Computed values

When W2EuKO8 (C2/c, No. 15) is calculated with r2SCAN meta-GGA, the CBM effective mass is 44.00 m_e.
When TbHoO2(CN2) (P3m1) is calculated with r2SCAN meta-GGA, the CBM effective mass is 0.74 m_e.
When RuHfTe (F-43m, No. 216) is calculated with r2SCAN meta-GGA, the CBM effective mass is 0.21 m_e.
When Ni4MgO8 (R-3m, No. 166) is calculated with r²SCAN+U, the CBM effective mass is 1.50 m_e.
When K3LiSe2O8 (P-3m1, No. 164) is calculated with r2SCAN meta-GGA, the CBM effective mass is 0.64 m_e.
When CuLi3O3 (P42/mnm, No. 136) is calculated with r2SCAN meta-GGA, the CBM effective mass is 1.70 m_e.
When Rb2NbF6 (P-3m1) is calculated with r2SCAN meta-GGA, the CBM effective mass is 36.00 m_e.
We ran r²SCAN+U on NiCoCrO4 (P41) and found that its CBM effective mass is 1.90 m_e.
When ScLiNa2Br6 (R3, No. 146) is calculated with r²SCAN+rVV10, the CBM effective mass is 10.00 m_e.
We ran r²SCAN+rVV10 on C14H10ClNO3S (P-1, No. 2) and found that its CBM effective mass is 11.00 m_e.
When Cr2YNa3S6 (C2/m, No. 12) is calculated with r2SCAN meta-GGA, the CBM effective mass is 6.20 m_e.
We ran r²SCAN+rVV10 on SnLi2Cs2Cl6 (C2/m, No. 12) and found that its CBM effective mass is 0.88 m_e.